Computed values

1. FeCo2Al8 (Immm): r2SCAN meta-GGA (remark: not the ground state) density of states within about 0.4 eV of the Fermi energy 0.248 states/eV per atom, spin polarisation in the vicinity of the Fermi level 9.71 %, highest spin moment of any atom 1.461 μ_B
2. Sr2Pd4CuSi3 (P-4m2), Sb on the Si site (4-fold site), 1 in every 12 substituted: MS0 density of states within about 0.4 eV of the Fermi energy 0.479 states/eV per atom
3. YRhBi2 (P4/nmm), neutral missing Rh atom, 32-atom simulation cell: HSE06 hybrid DFT density of states within about 0.4 eV of the Fermi energy 0.501 states/eV per atom
4. LaCo2B2 (I4/mmm): r2SCAN meta-GGA density of states within about 0.4 eV of the Fermi energy 0.407 states/eV per atom
5. TiBi4 (C2/c), Hf on the Ti site, 1 in every 6 substituted: HSE06 hybrid DFT density of states within about 0.4 eV of the Fermi energy 0.502 states/eV per atom
6. Ta6CrAlC4 (P-6m2), neutral Al antisite on the Ta site (site 1 of 3), 48-atom simulation cell: r2SCAN meta-GGA density of states within about 0.4 eV of the Fermi energy 0.322 states/eV per atom
7. TiNi2Al5 (I4/mmm): DFT-LDA density of states within about 0.4 eV of the Fermi energy 0.338 states/eV per atom
8. Pt5Se9Te (P1): r2SCAN meta-GGA density of states within about 0.4 eV of the Fermi energy 0.250 states/eV per atom
9. SrPd3P (C2/m), neutral Pd antisite on the Sr site, 30-atom simulation cell: r2SCAN meta-GGA density of states within about 0.4 eV of the Fermi energy 0.478 states/eV per atom
10. La2InGe2 (P4/mbm), Hg on the In site, 1 in every 6 substituted: DFT (PBEsol) density of states within about 0.4 eV of the Fermi energy 0.473 states/eV per atom
11. Ti6WIr5 (Cmmm), neutral Ir vacancy (site 2 of 3), 36-atom cell: vdW-DF2 density of states within about 0.4 eV of the Fermi energy 0.807 states/eV per atom
12. Cu4Te2S (P21/m): r2SCAN meta-GGA density of states within about 0.4 eV of the Fermi energy 0.467 states/eV per atom